- tetragonal Nb1 O6 Sr2 Zr1 in P4/mmm, starting from the P4mm structure: AM05 enthalpy of formation -3.22 eV per atom
- trigonal C1 Mo2 N1 Ti4 in P-3m1: PBE enthalpy of formation -0.61 eV per atom
- orthorhombic Mo1 Se1 Te1 in Pmmn: SevenNet-0 (machine-learned potential) (remark: doubtful: it includes the strain energy of another functional's geometry) enthalpy of formation -0.53 eV per atom
- monoclinic Cd1 F6 Fe1 Mg1 in C2/c: PBE+U enthalpy of formation -2.96 eV per atom
- hexagonal Fe1 Ga3 La1 in P63/mmc: PBE enthalpy of formation -0.45 eV per atom
- orthorhombic ordered PbS0.125Se0.875 in Amm2: optB88-vdW (remark: doubtful: it includes the strain energy of another functional's geometry) enthalpy of formation -0.62 eV per atom
- hexagonal Ni1 Re4 Zr9 in P63/mmc: PBE enthalpy of formation -0.29 eV per atom
- monoclinic Cd5 Mn1 Se2 Te4 in Cm: PBE enthalpy of formation -0.46 eV per atom
- HfSi2C3 in P3m1: MACE-MPA-0 (machine-learned potential) enthalpy of formation -0.02 eV per atom
- monoclinic ordered Hf0.25Zr0.5Ti0.25N in Cm: r²SCAN (remark: doubtful: it includes the strain energy of another functional's geometry) enthalpy of formation -1.89 eV per atom
- WMo2CoB3 in Cmcm: PBE enthalpy of formation -0.49 eV per atom
- hexagonal Ga1 In2 O6 Sc1 in P-6m2: PBEsol enthalpy of formation -2.17 eV per atom
- L11 NiCu: PBEsol (remark: doubtful: it includes the strain energy of another functional's geometry) enthalpy of formation 0.02 eV per atom
- sulvanite-type copper niobium selenide: LDA enthalpy of formation -0.48 eV per atom
- LiBi6Se8 in R-3: PBEsol enthalpy of formation -0.32 eV per atom
- trigonal C2 Si1 Ti1 in P3m1: PBE enthalpy of formation -0.19 eV per atom
- In3Cu5O4 in C2: LAK (remark: doubtful: it includes the strain energy of another functional's geometry) enthalpy of formation -0.64 eV per atom
- monoclinic Mo4 N3 Nb2 in C2/m: PBE enthalpy of formation -0.52 eV per atom
- tetragonal Ir1 Ta2 in I4/mcm: PET-OMat-S (machine-learned potential) enthalpy of formation -0.43 eV per atom
- trigonal Be1 O2 Zn1 in P3m1: PBE enthalpy of formation -1.93 eV per atom
- cubic Fe2 Hf1 in Fd-3m: r²SCAN enthalpy of formation -0.26 eV per atom
- orthorhombic S1 Se2 Zn3 in Imm2: PBE enthalpy of formation -0.73 eV per atom
- trigonal As1 Bi1 K2 S6 Sn1 in P3: PBEsol (remark: doubtful: it includes the strain energy of another functional's geometry) enthalpy of formation -0.65 eV per atom
- orthorhombic ordered GaP0.25As0.5Sb0.25 in Amm2: vdW-DF-cx (remark: doubtful: it includes the strain energy of another functional's geometry) enthalpy of formation -0.25 eV per atom